Simulation summary

Crystal, Space group, System, Method, Remark, Result
a-In-Zn-O (cation ratio In:Zn = 1:1), -, "Zn atom (bonded to 4 O at 1.86 to 2.05 Å), no defects, quench #1", r²SCAN with semicore states, such values missed their lab check; a learned potential made the glass, quadrupole coupling C_Q of ⁶⁷Zn -18.8 MHz
a-Si3N4 with an areal density of 4.3 per nm² for NH2 and 4.3 per nm² for NH, -, "reaction N-H* + Mo(NMe2)4 → N-Mo(NMe2)3* + HNMe2 (Mo(NMe2)4 = tetrakis(dimethylamido)molybdenum) at a full inhibitor layer of acetic acid (bound by AcOH + NH2* → C2H3O2* + NH3; 4.3 per nm²), less one molecule per cell,, 1.16 nm² supercell, gas pressure 10 Pa", transition-state theory on optB88-vdW//r²SCAN+rVV10, not checked against measurements; its edge-sharing tetrahedra may be unusually reactive; one patch of a glass that a learned potential made; the slab has a lower form; with estimated vibrations, Arrhenius activation energy of the reaction from the adsorbed state (250 °C) 1.63 eV; log10 of the rate constant of the reaction from the adsorbed state in s⁻¹ (250 °C) -5.9; log10 of the reaction probability per collision (250 °C) -15.7
Rh, Fm-3m, "A step (close-packed, with a square microfacet) on the (111) surface, unreconstructed, one layer high, from the vicinal (335) surface with terraces 8.5 Å wide", LDA on rescaled PBEsol geometries, the same calculation in r2SCAN+rVV10 missed its lab check, step formation energy per period 592 meV; step formation energy per length 222.9 meV/Å
clean copper (111) surface, -, "HfCl4 adsorbed on a full inhibitor layer of (dimethylamino)dimethyl(octyl)silane (bound by SiMe2(nOct)(NMe2) → SiC12H28N* + ½ H2; 1.3 per nm²), less one molecule per cell,, 1.48 nm² supercell, gas pressure 10 Pa", transition-state theory on optB88-vdW//r²SCAN+rVV10, not checked against measurements; with estimated vibrations, "log10 of the equilibrium fractional coverage by the intact molecule, ignoring reactions (250 °C) -0.4"
gas-phase ion-pair formation e⁻ + SnCl3(NHtBu) → SnCl2(NHtBu)⁺ + Cl⁻ + e⁻, -, -, r²SCAN-D4//ωB97X-D3(BJ), not checked against measurements, thermochemical threshold energy at 0 K 7.65 eV
OsTaTe4, #31, "crystal structure from r²SCAN, cell edges a, b, c in order of increasing length", r²SCAN with spin–orbit coupling, "without dispersion, so weakly bound layers or chains may lie too far apart", "product ρλ of resistivity and mean free path (constant mean free path, along a) 26.2 ×10⁻¹⁶ Ω m²; product ρλ of resistivity and mean free path (constant mean free path, along b) 136 ×10⁻¹⁶ Ω m²; product ρλ of resistivity and mean free path (constant mean free path, along c) 343 ×10⁻¹⁶ Ω m²; product ρλ of resistivity and mean free path (constant mean free path, from the conductivity's mean over directions) 61.9 ×10⁻¹⁶ Ω m²"
gas-phase dissociative electron attachment e⁻ + InMe2(OAc) → InMe2⁻ + OAc, -, -, PBE0-D3(BJ)//ωB97X-D3(BJ), not checked against measurements, thermochemical threshold energy at 0 K 3.18 eV
diamond cubic Si, Fd-3m, "Nb on Si's site, charge 0, spin 1/2, about D2d symmetry, nucleus: Si with 4 Si at 2.35 to 2.36 Å, 4.5 Å from the atom with the most spin, mean of 4 alike", HSE06, the isotropic part lacks core polarization, isotropic ²⁹Si hyperfine coupling a 0.84 MHz; axial ²⁹Si hyperfine coupling b (A∥ = a + 2b) 0.15 MHz
dissociative ionization of gaseous Y(NH2)2 to Y(NH2)⁺ + NH2 + 2e⁻ by electron impact, -, -, r²SCAN-D4//ωB97X-D3(BJ), not checked against measurements, thermochemical threshold energy at 0 K 9.55 eV
dipolar dissociation (DD) channel e⁻ + ZnCl(OH) → [OH]⁻ + [ZnCl]⁺ + e⁻ (gas phase), -, -, CCSD(T)//ωB97X-D3(BJ), not checked against measurements, thermochemical threshold energy at 0 K 11.38 eV
a-Ga-Zn-O (cation ratio Ga:Zn = 2:1), -, "Ga atom (bonded to 4 O at 1.80 to 1.93 Å), no defects, quench #1", r2SCAN, such values missed their lab check; a learned potential made the glass, quadrupole coupling C_Q of ⁷¹Ga 17.2 MHz; field-gradient asymmetry η 0.45
"substrate-free Hf0.5Zr0.5O2 film with a thickness of 5 cation layers, cut parallel to the (111) plane of the polar Pca21 crystal", -, "clean slab, biaxial strain of +1.5%, polar axis along c, alternating Hf/Zr layers", r²SCAN+rVV10, this method missed its lab check, change from the bulk in the spacing between cation layers 1 and 2 (counted from the polarization's positive face) -1.6 %; change from the bulk in the spacing between cation layers 2 and 3 (counted from the polarization's positive face) 0.4 %; change from the bulk in the spacing between cation layers 3 and 4 (counted from the polarization's positive face) -0.1 %; change from the bulk in the spacing between cation layers 4 and 5 (counted from the polarization's positive face) -0.6 %